First-principles data

| Crystal | Space group | Case | Theory | Remark | Enthalpy of formation [eV atom⁻¹] | experimental value |
|---|---|---|---|---|---|---|
| CdSe | Fm-3m | started as Pnma | r²SCAN+D4 | - | -0.65 | CdSe (wurtzite, P63mc): formation enthalpy -34.6 kcal/mol (298 K) |
| monoclinic W2MoGeSi5 | Cm | - | PET-MAD-S 1.6 (machine-learned potential) | - | -0.27 | - |
| orthorhombic Sr2ScNbO6 | Amm2 | - | MACE-MPA-0 (machine-learned potential) | - | -3.19 | - |
| monoclinic Cu2ScAlO4 | C2/m | - | MACE-MPA-0+D3(BJ) (machine-learned potential) | - | -2.32 | - |
| monoclinic MgZn4CdS6 | C2 | - | MACE-MPA-0 (machine-learned potential) | - | -0.88 | - |
| orthorhombic ErFe2SiC | Cmcm | - | DFT (PBE) | - | -0.55 | - |
| rhombohedral LiSr3SbO6 | R-3c | - | SevenNet-l3i5 (machine-learned potential) | - | -2.40 | - |
| orthorhombic ZnSnN2 | Pna2_1 | - | PET-OMAD-S (machine-learned potential) | - | -0.08 | - |
| rhombohedral Fe2PtNi2 | R-3m | - | DFT (PBE) | doubtful: it includes the strain energy of another functional's geometry | 0.01 | - |
| trigonal CoNi2Fe3 | P3m1 | - | PET-OMat-S (machine-learned potential) | - | 0.00 | - |
| rhombohedral AgCrS2 | R3m | magnetic ordering: ferromagnetic | DFT (PBEsol) | - | -0.47 | - |
| orthorhombic LaMnCu | Imma | - | MACE-MPA-0 (machine-learned potential) | not the ground state | 0.05 | - |
| TaSnTe4 | P-6m2 | - | rev-vdW-DF2 | - | -0.11 | - |
| orthorhombic MnHg2Pb2 | Fmmm | - | DFT (PBE) | doubtful: it includes the strain energy of another functional's geometry | 0.23 | - |
| rhombohedral WMn | R-3m | - | DFT (PBE) | not the ground state | 0.36 | - |
| orthorhombic In5P2As3 | Imm2 | - | DFT (PBEsol) | - | -0.20 | - |